DFT results

a free-standing (100) film of 2 cation layers cut from monoclinic (P21/c) HfO2, bare / HSE06 on r2SCAN+rVV10 geometries (remark: not checked against measurements; the k-mesh can miss a band edge) / depth of the bulk conduction band minimum below the mean vacuum level of the two faces 2.79 eV